Calculated properties

| crystal | case | theory | remark | calculated doping-induced band gap change between the host-like band edges [eV] |
|---|---|---|---|---|
| Se-doped InP (F-43m, 6.25% of P sites substituted, 1.2×10²¹ cm⁻³) | periodic array of neutral dopants, at the undoped r2SCAN+rVV10 lattice, no spin-orbit coupling | LAK on r²SCAN geometries | the same calculation in HSE06 missed its lab check | -0.039 |
| N-doped 3C-SiC (F-43m) with 3.12% of the C sites substituted (1.5×10²¹ cm⁻³) | periodic array of neutral dopants, at the undoped r2SCAN lattice, no spin-orbit coupling | r²SCAN | the same calculation in HSE06 missed its lab check | 0.010 |